First-principles data

Cs4HgP2 (R-3m) was studied in PBEsol, where its arithmetic mean of the Voigt and Reuss shear moduli equals 6.42 GPa, its VRH Young's modulus equals 16.77 GPa, its elastic stiffness c11 equals 24.21 GPa, its elastic stiffness c12 equals 10.10 GPa and its elastic stiffness c13 equals 7.00 GPa. Within PET-OMAD-S (machine-learned potential), Hf5Ru3 (P4/mmm, No. 123) is found to have an arithmetic mean of the Voigt and Reuss shear moduli of 77.09 GPa, a VRH Young's modulus of 197.8 GPa, an elastic stiffness c11 of 308.3 GPa, an elastic stiffness c12 of 75.55 GPa, an elastic stiffness c13 of 96.07 GPa and an elastic stiffness c33 of 221.8 GPa.